Formula	Symmetry	System	Method	Remark	Result
Al5AsSb4	No. 160	(0001) biaxial strain, ε∥ = -2.4%, ε⊥ = 0	HSE03	-	calculated bandgap energy 1.06 eV
MgHfZnGa	No. 47	under biaxial strain of +0.75% in the (010) plane	DFT (r2SCAN)	-	volume 17.5 Å^3/atom
VMoSi2	Pmm2	-	DFT (PBEsol)	-	enthalpy of formation -0.35 eV/atom
LiIn2AsS2	No. 119	-	PET-OMat-S (machine-learned potential)	without LO-TO splitting	maximum zone-center phonon frequency (no LO-TO splitting) 338 cm⁻¹
NbTi3C4	No. 47	-	DFT (r2SCAN)	-	electron-phonon resistivity at 300 K 16.5 uOhm cm
Hf3ZrO8	P-4m2	-2.25% biaxial strain in the (100) plane	DFT (PBEsol)	-	lowest zone-centre optic mode frequency (negative when imaginary) 20.91 cm⁻¹
La3Al2	No. 71	in the La3In2 lattice	LAK	-	N(E) within ~0.2 eV of EF 0.733 states/eV per atom
Zr2CN	No. 51	-	BEEF-vdW	-	volume 12.6 Å^3/atom
LiCeS2	No. 166	-	DFT (r2SCAN)	-	net magnetization 0.25 μB per atom
Ag2HgSbTe4	No. 121	-	DFT (PBEsol)	-	B0 44 GPa
Ag4SnSb	No. 123	-	AM05	-	enthalpy of formation 0.03 eV/atom
Ge5SSe3Te	No. 160	under biaxial strain of +0.5% in the (0001) plane	DFT (r2SCAN)	without LO-TO splitting	maximum zone-center phonon frequency (no LO-TO splitting) 250 cm⁻¹
ε-Ti2N	P42/mnm	-	SCAN	-	N(E) within ~0.2 eV of EF 0.463 states/eV per atom
ZrMoSe3Te	No. 156	under +4.5% shear between [1-100] and [0001]	r²SCAN+rVV10	-	N(E) within ~0.2 eV of EF 0.332 states/eV per atom; E(ε) − E(0) 1.387 meV atom⁻¹; shearing stress (τ) 0.406 GPa
LiCdSBr	P3m1	-	DFT (r2SCAN)	-	electron band mass 0.23 m0
W3Rh5	Amm2	-	PET-OMat-S (machine-learned potential)	-	volume 14.7 Å^3/atom
MgCd2O3	No. 164	-	DFT (PBEsol)	without LO-TO splitting	maximum zone-center phonon frequency (no LO-TO splitting) 496 cm⁻¹
CaSrNF	No. 160	-	PET-MAD-S 1.6 (machine-learned potential)	-	elastic stiffness c11 115.6 GPa; elastic stiffness c12 29.35 GPa; elastic stiffness c13 9.98 GPa; elastic stiffness c33 130.5 GPa; elastic stiffness c44 -58.63 GPa
Li2TlAsCl6	No. 148	-	DFT (r2SCAN)	-	calculated direct gap Eg,dir 3.289 eV
ZrP2O6F2	No. 164	under biaxial strain of +2% in the (0001) plane	HSE06+D3(BJ)	-	lowest zone-centre optic mode frequency (negative when imaginary) 63.73 cm⁻¹
Mg3Ru2Ag	No. 123	-	r²SCAN+rVV10	-	net magnetization 0.31 μB per atom
MgZn2SeTe2	No. 156	in the CdZn2SeTe2 lattice	PBEsol+U	-	calculated bandgap energy 0.82 eV
L12 TaRh3	-	-	DFT (r2SCAN)	without LO-TO splitting	maximum zone-center phonon frequency (no LO-TO splitting) 228 cm⁻¹
V4GeSn3	No. 215	-	DFT (r2SCAN)	not the ground state	net magnetization 1.45 μB per atom
CsRb3S2	No. 115	-	hybrid DFT (HSE06)	doubtful: it includes the strain energy of another functional's geometry	enthalpy of formation -1.07 eV/atom
CuHSe	P-1	-	rVV10	-	enthalpy of formation -0.01 eV/atom
Zr2N	No. 164	-	HSE12s	without LO-TO splitting	maximum zone-center phonon frequency (no LO-TO splitting) 515 cm⁻¹
HfZrTa2Si2	No. 42	-	vdW-DF-cx	-	N(E) within ~0.2 eV of EF 0.552 states/eV per atom
ZrMoS4	No. 8	-	GFN1-xTB (tight binding)	doubtful: it relaxed to a cell whose proportions differ from the given one's by over 8%; without LO-TO splitting	maximum zone-center phonon frequency (no LO-TO splitting) 342 cm⁻¹
FeIn	No. 123	-	PBEsol+DMFT	-	largest screened d-shell local moment in the paramagnetic phase 1.538 Bohr magnetons; largest instantaneous d-shell magnetic moment 2.169 Bohr magnetons; quasiparticle mass enhancement factor m*/mb 3.216
TiNi4Ga	No. 216	-	PET-OMat-S (machine-learned potential)	-	lowest zone-centre optic mode frequency (negative when imaginary) -67.63 cm⁻¹
orthorhombic Cu2GeSe3	-	-	DFT-LDA	-	N(E) within ~0.4 eV of EF 0.206 states/eV per atom